Computed values

Formula; System; Method; Remark; Result
amorphous InGaZnO_x (In/Ga/Zn molar ratio 2/1/3); "Zn atom (bonded to 4 O; to 5 O without the defect; 2.37 Å from the defect) at an O vacancy (charge 0; the missing O was bonded to 2 In and 1 Zn; nearest metals In at 1.7 Å, In at 2.2 Å, Zn at 2.4 Å, In at 3.0 Å and In at 3.1 Å)"; LAK on r2SCAN geometries; "such values missed their lab check; a learned potential made the glass; the sign means little, as η is near 1"; quadrupole coupling C_Q of ⁶⁷Zn 37.8 MHz
Ga-Zn-O in the amorphous phase (Ga:Zn at. ratio 1:1); "Zn atom (bonded to 4 O; 3.93 Å from the defect) at an O vacancy (charge 0; the missing O was bonded to 1 Ga and 2 Zn; nearest metals Ga at 1.4 Å, Zn at 1.5 Å, Zn at 1.8 Å, Ga at 3.3 Å and Ga at 3.4 Å)"; r2SCAN meta-GGA; "such values missed their lab check; a learned potential made the glass; the sign means little, as η is near 1"; "quadrupole coupling C_Q of ⁶⁷Zn -7.8 MHz; field-gradient asymmetry η 0.97"
amorphous InGaZnO4 (cooled at 270 K/ps); "Zn atom (bonded to 4 O; 2.43 Å from the defect) at interstitial H (charge -1; as a hydroxyl; nearest metals Zn at 2.3 Å, Zn at 2.4 Å, In at 3.0 Å, Ga at 3.0 Å and In at 3.0 Å)"; LAK on r2SCAN geometries; "such values missed their lab check; a learned potential made the glass; metals trap two of the electrons, and in HSE06 such forms are almost never as stable as charge +1"; quadrupole coupling C_Q of ⁶⁷Zn -30.5 MHz
In-Zn-O in the amorphous phase (In:Zn at. ratio 2:1); "Zn atom (bonded to 5 O; 3.85 Å from the defect) at an O vacancy holding two H (charge 0; as two H on metals; the missing O was bonded to 4 In; nearest metals In at 1.9 Å, In at 2.1 Å, In at 2.4 Å, In at 2.6 Å and In at 3.4 Å)"; LAK on r2SCAN geometries; "such values missed their lab check; a learned potential made the glass; the sign means little, as η is near 1"; quadrupole coupling C_Q of ⁶⁷Zn 18.4 MHz
amorphous In-Ga-Zn oxide (In:Ga:Zn = 1:1:2); "Zn atom (with a share of the trapped electrons; neighbours O at 1.95, 2.02 and 2.10 Å; nearest metal In at 2.69 Å; 1.61 Å from the defect) at an O vacancy (charge 0; the missing O was bonded to 2 In and 2 Zn; nearest metals Zn at 1.6 Å, In at 1.9 Å, In at 2.4 Å, Zn at 2.6 Å and Ga at 3.3 Å)"; LAK on r2SCAN geometries; "such values missed their lab check; a learned potential made the glass; the sign means little, as η is near 1"; "quadrupole coupling C_Q of ⁶⁷Zn 14.7 MHz; field-gradient asymmetry η 1"
amorphous InGaZnO_x (In/Ga/Zn molar ratio 1/1/4); "Zn atom (bonded to 4 O; 3.01 Å from the defect) at interstitial H (charge -1; as H on metal; nearest metals Zn at 1.6 Å, Zn at 1.7 Å, In at 2.9 Å, In at 2.9 Å and Zn at 3.0 Å)"; LAK on r2SCAN geometries; "such values missed their lab check; a learned potential made the glass; usually not the lowest form at this charge"; quadrupole coupling C_Q of ⁶⁷Zn 15.6 MHz
amorphous In-Ga-Zn oxide (In:Ga:Zn = 1:3:6); "Zn atom (bonded to 4 O; to 5 O without the defect; 2.41 Å from the defect) at an O vacancy (charge +2; the missing O was bonded to 1 Ga and 2 Zn; nearest metals Zn at 2.3 Å, Zn at 2.4 Å, Ga at 2.5 Å, Zn at 2.9 Å and Ga at 3.0 Å)"; HSE06 on r2SCAN geometries; "such values missed their lab check; a learned potential made the glass"; quadrupole coupling C_Q of ⁶⁷Zn 34.8 MHz
amorphous In-Zn oxide (In:Zn = 1:5); Zn atom (bonded to 4 O at 1.94 to 2.04 Å) (the lower in coupling of 2 such), defect-free, quenched sample 3; LAK on r2SCAN geometries; "such values missed their lab check; a learned potential made the glass"; quadrupole coupling C_Q of ⁶⁷Zn 10.5 MHz
amorphous Ga-Zn oxide (Ga:Zn = 1:2); "Zn atom (with a share of the trapped electrons; neighbours O at 2.05, 2.07 and 2.12 Å; nearest metal Zn at 2.38 Å; 1.41 Å from the defect) at an O vacancy with one H 4.0 Å away (charge -1; as H on metal; the missing O was bonded to 1 Ga and 2 Zn; the metals nearest to the vacant site are Zn at 1.4 Å, Zn at 1.7 Å, Ga at 2.1 Å, Ga at 3.1 Å and Zn at 3.2 Å)"; r2SCAN meta-GGA; "such values missed their lab check; a learned potential made the glass; metals trap two of the electrons, and in HSE06 such forms are almost never as stable as charge +1"; "quadrupole coupling C_Q of ⁶⁷Zn 14.4 MHz; field-gradient asymmetry η 0.31"
amorphous Ga-Zn oxide (Ga:Zn = 1:5); "Zn atom (bonded to 4 O; 3.87 Å from the defect) at an O vacancy (charge 0; the missing O was bonded to 1 Ga and 3 Zn; nearest metals Zn at 1.4 Å, Zn at 1.8 Å, Zn at 1.9 Å, Ga at 3.0 Å and Zn at 3.4 Å)"; r2SCAN meta-GGA; "such values missed their lab check; a learned potential made the glass; includes a lasting rearrangement of the glass"; "quadrupole coupling C_Q of ⁶⁷Zn -18.7 MHz; field-gradient asymmetry η 0.75"
amorphous In-Zn oxide (In:Zn = 1:2); Zn atom (bonded to 5 O at 1.99 to 2.18 Å), defect-free, quenched sample 5; r2SCAN with semicore states; "such values missed their lab check; a learned potential made the glass"; quadrupole coupling C_Q of ⁶⁷Zn 15.3 MHz
In-Zn-O in the amorphous phase (In:Zn at. ratio 1:1); "Zn atom (bonded to 4 O; 2.74 Å from the defect) at interstitial H (charge +1; as a hydroxyl; nearest metals In at 2.4 Å, Zn at 2.4 Å, In at 2.7 Å, Zn at 2.7 Å and In at 2.7 Å)"; HSE06 on r2SCAN geometries; "such values missed their lab check; a learned potential made the glass"; quadrupole coupling C_Q of ⁶⁷Zn -20.2 MHz
In-Zn-O in the amorphous phase (In:Zn at. ratio 1:3); "Zn atom (bonded to 5 O; 3.75 Å from the defect) at an O vacancy holding one H (charge -1; as H on metal; the missing O was bonded to 1 In and 3 Zn; nearest metals In at 1.7 Å, Zn at 1.9 Å, Zn at 2.0 Å, Zn at 2.2 Å and Zn at 3.1 Å)"; LAK on r2SCAN geometries; "such values missed their lab check; a learned potential made the glass; it may ionize in a larger cell; metals trap two of the electrons, and in HSE06 such forms are almost never as stable as charge +1"; quadrupole coupling C_Q of ⁶⁷Zn -14.3 MHz
Ga-Zn-O in the amorphous phase (Ga:Zn at. ratio 5:1); "Zn atom (bonded to 4 O; 3.37 Å from the defect) at interstitial H (charge -1; as H on metal; nearest metals Ga at 1.6 Å, Zn at 2.0 Å, Ga at 3.1 Å, Zn at 3.1 Å and Zn at 3.2 Å)"; r2SCAN meta-GGA; "such values missed their lab check; a learned potential made the glass; usually not the lowest form at this charge; includes a lasting rearrangement of the glass"; "quadrupole coupling C_Q of ⁶⁷Zn 12.1 MHz; field-gradient asymmetry η 0.70"
amorphous InGaZnO_x (In/Ga/Zn molar ratio 2/1/2); Zn atom (bonded to 4 O at 1.88 to 2.03 Å), quenched, defect-free, sample ID 7; r2SCAN with semicore states; "such values missed their lab check; a learned potential made the glass"; quadrupole coupling C_Q of ⁶⁷Zn 18.7 MHz
amorphous InGaZnO_x (In/Ga/Zn molar ratio 1/3/2); "Zn atom (bonded to 4 O; 3.74 Å from the defect) at interstitial H (charge -1; as a hydroxyl; nearest metals Ga at 2.4 Å, Zn at 2.5 Å, In at 2.6 Å, Zn at 2.8 Å and Zn at 2.8 Å)"; r2SCAN meta-GGA; "such values missed their lab check; a learned potential made the glass; metals trap two of the electrons, and in HSE06 such forms are almost never as stable as charge +1"; "quadrupole coupling C_Q of ⁶⁷Zn 49.8 MHz; field-gradient asymmetry η 0.44"
amorphous In-Ga-Zn oxide (In:Ga:Zn = 2:3:1); "Zn atom (bonded to 4 O; 3.91 Å from the defect) at an O vacancy (charge 0; the missing O was bonded to 1 In and 2 Ga; nearest metals Ga at 1.7 Å, Ga at 1.8 Å, In at 2.6 Å, In at 3.2 Å and Zn at 3.5 Å)"; LAK on r2SCAN geometries; "such values missed their lab check; a learned potential made the glass"; quadrupole coupling C_Q of ⁶⁷Zn 38.4 MHz
amorphous In-Zn oxide (In:Zn = 5:1); "Zn atom (with a share of the trapped electrons; neighbours O at 1.94, 1.97 and 2.01 Å; nearest metal In at 2.88 Å; 4.53 Å from the defect) at interstitial H (charge -1; as a hydroxyl; nearest metals Zn at 2.5 Å, In at 2.7 Å, In at 2.9 Å, In at 2.9 Å and In at 3.1 Å)"; LAK on r2SCAN geometries; "such values missed their lab check; a learned potential made the glass; it may ionize in a larger cell; metals trap two of the electrons, and in HSE06 such forms are almost never as stable as charge +1; includes a lasting rearrangement of the glass; the sign means little, as η is near 1"; "quadrupole coupling C_Q of ⁶⁷Zn -22.5 MHz; field-gradient asymmetry η 0.97"
amorphous InGaZnO_x (In/Ga/Zn molar ratio 4/2/3); "Zn atom (bonded to 3 O and 1 H; to 5 O without the defect; 1.82 Å from the defect) at an O vacancy with one H 2.2 Å away (charge -1; as H on metal; the missing O was bonded to 1 In, 1 Ga and 2 Zn; the metals nearest to the vacant site are Zn at 1.4 Å, Ga at 1.5 Å, Zn at 2.0 Å, In at 2.4 Å and Zn at 3.4 Å)"; r2SCAN meta-GGA; "such values missed their lab check; a learned potential made the glass; it may ionize in a larger cell; metals trap two of the electrons, and in HSE06 such forms are almost never as stable as charge +1; the sign means little, as η is near 1"; "quadrupole coupling C_Q of ⁶⁷Zn 14.7 MHz; field-gradient asymmetry η 0.90"
amorphous InGaZnO_x (In/Ga/Zn molar ratio 5/1/3); "Zn atom (bonded to 3 O; to 4 O without the defect; 3.60 Å from the defect) at interstitial H (charge -1; as a hydroxyl; nearest metals In at 2.3 Å, Zn at 2.5 Å, In at 2.5 Å, In at 2.7 Å and Zn at 3.0 Å)"; LAK on r2SCAN geometries; "such values missed their lab check; a learned potential made the glass; metals trap two of the electrons, and in HSE06 such forms are almost never as stable as charge +1; includes a lasting rearrangement of the glass"; quadrupole coupling C_Q of ⁶⁷Zn 19.6 MHz
Ga-Zn-O in the amorphous phase (Ga:Zn at. ratio 2:1); "Zn atom (bonded to 4 O; 3.29 Å from the defect) at interstitial H (charge -1; as H on metal; nearest metals Ga at 1.5 Å, Ga at 2.6 Å, Ga at 2.8 Å, Ga at 3.1 Å and Zn at 3.1 Å)"; HSE06 on r2SCAN geometries; "such values missed their lab check; a learned potential made the glass; usually not the lowest form at this charge; includes a lasting rearrangement of the glass; the sign means little, as η is near 1"; quadrupole coupling C_Q of ⁶⁷Zn 21.8 MHz
amorphous In-Ga-Zn oxide (In:Ga:Zn = 5:1:6); "Zn atom (bonded to 5 O; 3.32 Å from the defect) at interstitial H (charge -1; as H on metal; nearest metals Zn at 1.7 Å, In at 1.9 Å, Zn at 2.2 Å, Zn at 3.3 Å and Zn at 3.3 Å)"; r2SCAN meta-GGA; "such values missed their lab check; a learned potential made the glass; usually not the lowest form at this charge"; "quadrupole coupling C_Q of ⁶⁷Zn -25.0 MHz; field-gradient asymmetry η 0.55"